Hf2GaN in P63/mmc, +1.5% uniaxial strain along [1-100]; PET-OMat-S (machine-learned potential); volume: 15.7 Å³/atom
La4C3 (lanthanum carbide) in #220; HSE06; calculated smallest direct gap: 0.897 eV
Ta-Pt compound TaPt2 in #139; PBEsol (remark: without LO-TO splitting); highest zone-center phonon: 178 cm-1
Sc3SeS2 in #63; HSE06; calculated band gap: 0.00 eV